DFT results

## InGaZnO4 (amorphous), Zn atom (bonded to 4 O; 3.07 Å from the defect) at interstitial H (charge -1; as a hydroxyl; nearest metals Ga at 2.4 Å, Ga at 2.4 Å, Zn at 2.6 Å, Zn at 3.1 Å and Zn at 3.1 Å)
LAK on r2SCAN geometries results
remark: such values missed their lab check; a learned potential made the glass; metals trap two of the electrons, and in HSE06 such forms are almost never as stable as charge +1; includes a lasting rearrangement of the glass
⁶⁷Zn quadrupole coupling constant (C_Q): 33.9 MHz

## amorphous In-Ga-Zn-O (In:Ga:Zn = 3:2:1), O atom (bonded to 2 In and 1 Ga; 3.29 Å from the defect) at an O vacancy (charge 0; the missing O was bonded to 3 In and 1 Ga; nearest metals Ga at 1.4 Å, In at 1.8 Å, In at 2.3 Å, In at 2.9 Å and Ga at 3.7 Å)
r2SCAN results
remark: not checked against measurements; a learned potential made the glass; the structure isn't a minimum in HSE06; with the core hole its sign may differ
initial-state ΔBE(O 1s) vs. the O mean in the defect-free film: 0.27 eV
initial-state oxygen 1s core-electron binding energy minus that of the same atom without the defect: -0.18 eV

## amorphous In-Ga-Zn-O (In:Ga:Zn = 4:2:3), Zn atom (bonded to 4 O; 3.63 Å from the defect) at an O vacancy holding one H (charge +1; as H on metal; the missing O was bonded to 3 In and 1 Zn; nearest metals In at 2.1 Å, In at 2.3 Å, Zn at 2.3 Å, In at 2.4 Å and Zn at 3.2 Å)
LAK on r2SCAN geometries results
remark: such values missed their lab check; a learned potential made the glass
⁶⁷Zn quadrupole coupling constant (C_Q): 15.0 MHz

## diamond cubic Si (space group Fd-3m), Te on Si's site, net spin 1 μB at charge +1 and 0 μB at charge 0
r2SCAN results
remark: this method missed its lab check
(0/+) thermodynamic transition level above the valence band edge: 0.67 eV
(0/+) thermodynamic transition level below the conduction band edge: 0.11 eV
experiment: Si (Fd-3m): defect level below the conduction band 0.19 eV (for Te, deep donor, Te-implanted, pulsed ruby laser annealed, temperature-dependent Hall), defect level below the conduction band 202 meV (for Te, donor, thermal ionisation energy)